## interstitial H near the interface of amorphous HfO2 on monolayer WS2, 5.6 Å into the amorphous HfO2 from interface 2, bonded to 1 O at charge +1, bonded to 3 Hf at charge -1
TASK results
remark: one site in one model; shallow levels aren't counted; its depth differs with its charge
charge state stable throughout the bandgap of single-layer WS2: 1 e